Simulation summary

When the CoCu(0001) surface in R$\bar{3}$m is calculated with r2SCAN, the surface energy σ is 1.7 J/m².
We ran r²SCAN+rVV10 on ThCu$_{4}$Al$_{8}$ in I4/mmm and found that its magnetization M is 0.0 μ_B/atom.
We ran r2SCAN on the (001) surface of YPd2Ga in Pnma and found that its E$_{vac}$ − E$_{F}$ is 3.6 eV.
We ran r2SCAN on AgNiF3 in Cmcm and found that its magnetization M is 0.0 μ_B/atom.
We ran r2SCAN on NeTa$_{54}$ in P$\bar{4}$m2 (no spin) and found that its enthalpy of formation is 0.1 eV atom⁻¹.
When the cadmium tin diphosphide chalcopyrite(114) surface is calculated with r²SCAN+rVV10, the surface energy σ is 0.9 J/m².
We ran a fit to the RPA's screening (on r²SCAN's bands) on CsAuSnS3 in C2/m and found that its inverse screening length is 1.19 Å⁻¹.
We ran r²SCAN+rVV10 on the (01-15) surface of HfNb2C2 in R-3m and found that its E$_{vac}$ − E$_{F}$ is 4.2 eV.